Computed values

r2SCAN+rVV10 shifted to the HSE06 gap gives GeSi2H in #164 a refractive index at 589 nm (E ⊥ c) of 3.45 and a refractive index n_c at 589 nm of 2.98.

r2SCAN+rVV10 shifted to the HSE06 gap gives Rb2SiTe2Se in #12 a n_b(589 nm) of 2.09, an index of refraction at 589 nm for light polarized 62° from the c-axis of 2.30 and an index of refraction at 26° to the a-axis for a wavelength of 589 nm of 2.40.

r2SCAN shifted to the HSE06 gap + SOC gives Tl2BiCuCl6 in I4mm a refractive index at 589 nm (E ⊥ c) of 3.07 and a refractive index n_c at 589 nm of 3.04.

r2SCAN+rVV10 shifted to the HSE06 gap gives Rb2GdTbS4 (rubidium gadolinium terbium sulfide) in #164 a refractive index at 589 nm (E ⊥ c) of 2.31 and a refractive index n_c at 589 nm of 2.19.

r2SCAN shifted to the HSE06 gap gives MnGa2SeS3 in P1 an index of refraction at 589 nm for light polarized 39° from the c-axis of 2.44, an index of refraction at 42° to the a-axis for a wavelength of 589 nm of 2.47 and a refractive index at 589 nm in a direction 49° from the b axis of 2.48.

r2SCAN+rVV10 shifted to the HSE06 gap predicts that Cs2PoO3 in #147 has a refractive index at 589 nm (E ⊥ c) of 1.89 and a refractive index n_c at 589 nm of 1.80.

r2SCAN+rVV10 shifted to the HSE06 gap predicts that GeVTe4 in #36 has a refractive index n along [100] at λ = 589 nm of 4.36, a n_b(589 nm) of 3.88 and a refractive index n_c at 589 nm of 5.35.

r2SCAN+U shifted to the HSE06 gap gives CaMoF6 in C2/m an index of refraction at 19° to the a-axis for a wavelength of 589 nm of 1.46, a n_b(589 nm) of 1.49 and an index of refraction at 589 nm for light polarized 16° from the c-axis of 1.50.

r2SCAN+U shifted to the HSE06 gap gives BaY2NiO5 in Immm a refractive index n along [100] at λ = 589 nm of 2.05, a n_b(589 nm) of 2.04 and a refractive index n_c at 589 nm of 2.08.

r2SCAN shifted to the HSE06 gap + SOC gives K2Pb3(CO3)3F2 in #194 a refractive index at 589 nm (E ⊥ c) of 1.99 and a refractive index n_c at 589 nm of 1.78.

r2SCAN+U shifted to the HSE06 gap gives La2ZnCrO6 (lanthanum zinc chromium oxide) in #2 an index of refraction at 589 nm for light polarized 36° from the c-axis of 2.22, an index of refraction at 22° to the a-axis for a wavelength of 589 nm of 2.38 and a refractive index at 589 nm in a direction 25° from the b axis of 2.44.

r2SCAN+U shifted to the HSE06 gap predicts that Ba2CrO4 (barium chromium oxide) in #14 has an index of refraction at 589 nm for light polarized 8° from the c-axis of 1.94, an index of refraction at 589 nm approximately perpendicular to the bc-plane of 1.98 and a n_b(589 nm) of 2.02.

r2SCAN shifted to the HSE06 gap + SOC predicts that Cs2ThW3O12 in R-3m has a refractive index at 589 nm (E ⊥ c) of 2.18 and a refractive index n_c at 589 nm of 2.24.

r2SCAN shifted to the HSE06 gap predicts that Li2CaPaF8 (lithium calcium protactinium fluoride) in #82 has a refractive index at 589 nm (E ⊥ c) of 1.48 and a refractive index n_c at 589 nm of 1.51.

When Ca2Pb3(AsO4)3Cl (P63/m) is measured, the refractive index is 2.03 (hedyphane, single crystal, at 589 nm, in the basal plane, natural Sr-bearing sample) and the refractive index is 2.01 (hedyphane, single crystal, at 589 nm, along c, natural Sr-bearing sample). r2SCAN shifted to the HSE06 gap + SOC gives Ca2Pb3(AsO4)3Cl in #176 a refractive index at 589 nm (E ⊥ c) of 2.03 and a refractive index n_c at 589 nm of 2.06.

r2SCAN+rVV10 shifted to the HSE06 gap predicts that C9H13ClN2O5 in #2 has an index of refraction at 589 nm for light polarized 48° from the c-axis of 1.55, an index of refraction at 39° to the a-axis for a wavelength of 589 nm of 1.77 and a refractive index at 589 nm in a direction 23° from the b axis of 1.80.

r2SCAN+U+rVV10 shifted to the HSE06 gap gives Mn(HF2)F3 in #15 a n_b(589 nm) of 1.61, an index of refraction at 589 nm for light polarized 12° from the c-axis of 1.67 and an index of refraction at 39° to the a-axis for a wavelength of 589 nm of 1.81.

r2SCAN+U shifted to the HSE06 gap gives CuFe(PO4)2 in R3 a refractive index at 589 nm (E ⊥ c) of 1.68 and a refractive index n_c at 589 nm of 1.79.

r2SCAN+rVV10 shifted to the HSE06 gap gives RbTlS5 in Cm an index of refraction at 589 nm for light polarized 32° from the c-axis of 2.28, a n_b(589 nm) of 2.67 and an index of refraction at 13° to the a-axis for a wavelength of 589 nm of 2.70.

r2SCAN+rVV10 shifted to the HSE06 gap predicts that CsICl6 in #15 has a n_b(589 nm) of 2.42, an index of refraction at 589 nm for light polarized 36° from the c-axis of 2.44 and an index of refraction at 48° to the a-axis for a wavelength of 589 nm of 2.46.

r2SCAN shifted to the HSE06 gap + SOC gives Tl2BaTe2 (thallium barium telluride) in #166 a refractive index at 589 nm (E ⊥ c) of 4.05 and a refractive index n_c at 589 nm of 3.54.

r2SCAN shifted to the HSE06 gap predicts that cobalt antimony sulfide (CoSbS) in #61 has a refractive index n along [100] at λ = 589 nm of 5.60, a n_b(589 nm) of 5.28 and a refractive index n_c at 589 nm of 5.91.

r2SCAN+rVV10 shifted to the HSE06 gap predicts that Cs2PaI4Cl2 in #12 has an index of refraction at 589 nm for light polarized 48° from the c-axis of 1.79, an index of refraction at 40° to the a-axis for a wavelength of 589 nm of 1.86 and a n_b(589 nm) of 1.88.

r2SCAN shifted to the HSE06 gap + SOC gives Rb2Bi2(SeO3)3F2 in #8 an index of refraction at 34° to the a-axis for a wavelength of 589 nm of 1.93, an index of refraction at 589 nm for light polarized 37° from the c-axis of 2.01 and a n_b(589 nm) of 2.03.

r2SCAN shifted to the HSE06 gap + SOC predicts that CsBiSiO4 in #11 has an index of refraction at 589 nm for light polarized 3° from the c-axis of 1.82, a n_b(589 nm) of 1.85 and an index of refraction at 589 nm approximately perpendicular to the bc-plane of 1.91.

r2SCAN shifted to the HSE06 gap predicts that In3O2F5 in Pnma has a refractive index n along [100] at λ = 589 nm of 1.81, a n_b(589 nm) of 1.78 and a refractive index n_c at 589 nm of 1.76.

r2SCAN shifted to the HSE06 gap gives Bi3CuO6 in P2/m an index of refraction at 4° to the a-axis for a wavelength of 589 nm of 1.97, a n(589 nm) nearly ⊥ ab of 2.60 and a n_b(589 nm) of 2.85.

r2SCAN+rVV10 shifted to the HSE06 gap predicts that C4H7N3O5S in #9 has an index of refraction at 589 nm for light polarized 34° from the c-axis of 1.49, a n_b(589 nm) of 1.76 and an index of refraction at 54° to the a-axis for a wavelength of 589 nm of 1.90.

r2SCAN shifted to the HSE06 gap predicts that CsTl2Sc3F12 (cesium thallium scandium fluoride) in #166 has a refractive index at 589 nm (E ⊥ c) of 1.57 and a refractive index n_c at 589 nm of 1.60.

r2SCAN+rVV10 shifted to the HSE06 gap predicts that RbK2OBr in #123 has a refractive index at 589 nm (E ⊥ c) of 1.77 and a refractive index n_c at 589 nm of 1.74.

r2SCAN+U shifted to the HSE06 gap predicts that AcFe2PaO8 in I-4m2 has a refractive index at 589 nm (E ⊥ c) of 2.47 and a refractive index n_c at 589 nm of 2.72.

r2SCAN shifted to the HSE06 gap gives RbInZrF6 in P-31c a refractive index at 589 nm (E ⊥ c) of 1.65 and a refractive index n_c at 589 nm of 1.88.